Calculated properties

| Compound | Space group | Functional | Volume [Å³ per atom] |
|---|---|---|---|
| orthorhombic ZrTaIrSi2 | F222 | MACE-MPA-0 (machine-learned potential) | 16.7 |